Simulation summary

compound & system & theory & result \\
\hline
the second transition state in the aqueous cleavage of the Si-O bond of Si(OH)3-OAs(OH)2 (a cluster model of arsenic-doped oxide) by HF with H3PO4 & 3 further explicit waters, etchant at 1 mol/L, its parts already together, associative path; at this point: H transfer & ωB97M-V/SMD//B3LYP-D4 & bond order (Wiberg) of the Si–O linkage to the departing fragment 0.48; charge of the central Si in Knizia's intrinsic atomic orbital scheme 1.91 e; intrinsic atomic orbital (IAO) charge of the departing oxygen -0.86 e \\
transition state 1 in the aqueous-phase Si–O scission of the SiO$_{2}$ model cluster Si(OH)$_{2}$F-OSiH$_{3}$ by H$_{3}$PO$_{4}$ & 4 further explicit waters, etchant at 1 mol/L, associative path; at this point: Si-O forms & ωB97M-V/SMD//B3LYP-D4 & bond order (Wiberg) of the Si–O linkage to the departing fragment 0.75; charge of the central Si in Knizia's intrinsic atomic orbital scheme 1.96 e; intrinsic atomic orbital (IAO) charge of the departing oxygen -1.01 e; Wiberg bond order of the Si–O bond being formed 0.22 \\
first transition state in the aqueous cleavage of the Si-O bond of Si(NH2)3-OSiH3 (a cluster model of silicon oxynitride) by H3PO4 with H3O⁺ & 3 further explicit waters, etchant at 1 mol/L, its parts already together, associative path; at this point: Si-O forms & ωB97M-V/SMD//B3LYP-D4 & bond order (Wiberg) of the Si–O linkage to the departing fragment 0.82; charge of the central Si in Knizia's intrinsic atomic orbital scheme 1.89 e; intrinsic atomic orbital (IAO) charge of the departing oxygen -0.99 e; Wiberg bond order of the Si–O bond being formed 0.05 \\
2nd TS of Si-O scission in SiO$_{2}$ wet etching (etchant H$_{3}$PO$_{4}$, water solvent, cluster model Si(OH)$_{3}$-OSi(OH)$_{3}$) & 1 further explicit water, etchant at 1 mol/L, associative path; at this point: 2 H transfers & ωB97M-V/SMD//B3LYP-D4 & bond order (Wiberg) of the Si–O linkage to the departing fragment 0.44; charge of the central Si in Knizia's intrinsic atomic orbital scheme 1.87 e; intrinsic atomic orbital (IAO) charge of the departing oxygen -0.94 e \\
third intermediate in the aqueous cleavage of the Si-O bond of SiF3-OTi(OH)3 (a cluster model of a silicate of Ti) by F⁻ & 3 further explicit waters, etchant at 1 mol/L, associative path; at this point: adduct & ωB97M-V/SMD//B3LYP-D4 & bond order (Wiberg) of the Si–O linkage to the departing fragment 0.51; charge of the central Si in Knizia's intrinsic atomic orbital scheme 1.95 e; intrinsic atomic orbital (IAO) charge of the departing oxygen -0.74 e \\
second intermediate in the aqueous cleavage of the Si-O bond of Si(OSi(OH)3)2F-OSi(OH)3 (a cluster model of SiO2) by OH⁻ & 3 further explicit waters, etchant at 1 mol/L, associative path; at this point: adduct & ωB97M-V/SMD//B3LYP-D4 & bond order (Wiberg) of the Si–O linkage to the departing fragment 0.55; charge of the central Si in Knizia's intrinsic atomic orbital scheme 1.92 e; intrinsic atomic orbital (IAO) charge of the departing oxygen -1.03 e \\
fourth intermediate in the aqueous cleavage of the Si-N bond of SiF3-NHSiH3 (a cluster model of silicon nitride) by water (helped by H2SO4) & 3 further explicit waters, etchant at 1 mol/L, its parts already together, associative path; at this point: adduct & ωB97M-V/SMD//B3LYP-D4 & Si-O Wiberg bond order (new bond) 0.72 \\
intermediate in the aqueous cleavage of the Si-O bond of Si(OH)3-OAl(OH)2(H2O) (a cluster model of a silicate of Al) by H3PO4 & 3 further explicit waters, etchant at 1 mol/L, associative path; at this point: adduct & ωB97M-V/SMD//B3LYP-D4 & bond order (Wiberg) of the Si–O linkage to the departing fragment 0.53; charge of the central Si in Knizia's intrinsic atomic orbital scheme 1.87 e; intrinsic atomic orbital (IAO) charge of the departing oxygen -0.83 e \\
first intermediate in the aqueous cleavage of the Si-O bond of Si(OSiH3)2(OH)-OH (a cluster model of SiO2) by HO2⁻ (keeping its O-O bond) & 3 further explicit waters, etchant at 1 mol/L, associative path; at this point: adduct & ωB97M-V/SMD//B3LYP-D4 & bond order (Wiberg) of the Si–O linkage to the departing fragment 0.64; charge of the central Si in Knizia's intrinsic atomic orbital scheme 1.85 e; intrinsic atomic orbital (IAO) charge of the departing oxygen -0.86 e \\